DFT results

We ran HSE06 on interstitial H near the a-Al$_{2}$O$_{3}$/a-Si$_{3}$N$_{4}$ interface (3.8 Å into the amorphous Si3N4 from interface 2, bonded to 1 N at charge +1, bonded to 1 Si at charge -1) (remark: one site in one model; its rebonding leaves an atom further out short of a bond; the H stays a proton, with its electrons on the stack's own atoms; this method missed its lab check) and found that its one third of the trace of the 29Si hyperfine tensor A, atom with the most spin, charge state 0 is -1254.5 MHz.
We ran HSE06 on an N vacancy with 2 F atoms added near the interface between Si$_{2}$N$_{2}$O and Si(001) (0.2 Å into the Si from interface 1) (remark: one site in one model; this method missed its lab check) and found that its one third of the trace of the 29Si hyperfine tensor A, atom with the most spin, charge state +2 is -260.8 MHz.
We ran HSE06 on an interstitial H atom near the interface of a HfSiO$_{4}$ layer on Si(001) (0.2 Å into the amorphous HfSiO4 from interface 2, the lower (001) face of Si against HfSiO4, bonded to 2 Si at charge +1, bonded to 1 Si at charge -1) (remark: one site in one model; this method missed its lab check) and found that its one third of the trace of the 29Si hyperfine tensor A, atom with the most spin, charge state 0 is -231.2 MHz.
When a Si vacancy near the SiO$_{2}$/Si$_{0.5}$Ge$_{0.5}$(001) interface (Si$_{0.5}$Ge$_{0.5}$ strained to Si) (2.2 Å into the Si0.5Ge0.5 from interface 1, at a site bonded to 2 Ge + 2 Si) is calculated with HSE06 (remark: one site in one model; this method missed its lab check), the one third of the trace of the 29Si hyperfine tensor A, atom with the most spin, charge state -1 is -305.0 MHz.
We ran HSE06 on oxygen vacancy near the a-Y$_{2}$O$_{3}$/a-SiO$_{2}$ interface (5.6 Å into the amorphous SiO2 from interface 1, at a site bonded to 2 Si) (remark: one site in one model; this method missed its lab check) and found that its one third of the trace of the 29Si hyperfine tensor A, atom with the most spin, charge state +1 is -1232.4 MHz.
When Si on Hf's site near the interface of monoclinic HfO2(001) on amorphous SiO2 (5.8 Å into the monoclinic HfO2 from interface 1, at a site bonded to 7 O) is calculated with HSE06 (remark: one site in one model; this method missed its lab check), the one third of the trace of the 29Si hyperfine tensor A, atom with the most spin, charge state -1 is -1691.6 MHz.
When a C vacancy near the interface of SiO2 on the polar faces of 4H-SiC (model 3) (3.8 Å into the 4H-SiC from interface 1, the Si face, (0001), of 4H-SiC against SiO2, at a site bonded to 4 Si) is calculated with HSE06 (remark: one site in one model; this method missed its lab check), the one third of the trace of the 29Si hyperfine tensor A, atom with the most spin, charge state -1 is -309.1 MHz.
When a Si vacancy near the SiO$_{2}$/Si$_{0.75}$Ge$_{0.25}$(110) interface (Si$_{0.75}$Ge$_{0.25}$ strained to Si) (0.8 Å into the Si0.75Ge0.25 from interface 1, at a site bonded to 1 O + 3 Si) is calculated with HSE06 (remark: one site in one model; this method missed its lab check), the one third of the trace of the 29Si hyperfine tensor A, atom with the most spin, charge state -1 is -459.1 MHz.
We ran HSE06 on an O vacancy near the interface of nitrided SiO2 on Si(001) (1.1 Å into the amorphous SiO2 from interface 1, at a site bonded to 2 Si) (remark: one site in one model; this method missed its lab check) and found that its one third of the trace of the 29Si hyperfine tensor A, atom with the most spin, charge state +1 is -1068.3 MHz.
When near-interface V_N, Si$_{3}$N$_{4}$ on the polar faces of GaN (2.2 Å into the amorphous Si3N4 from interface 2, the N face, (000-1), of GaN against Si3N4, at a site bonded to 3 Si) is calculated with HSE06 (remark: one site in one model; its rebonding leaves an atom further out short of a bond; this method missed its lab check), the one third of the trace of the 29Si hyperfine tensor A, atom with the most spin, charge state +2 is -254.7 MHz.